Computed values

## Zn3MgO4 (Pc)
PET-OMat-S+D3(BJ) (machine-learned potential) results
energy relative to the Cc order: -0.059 meV/atom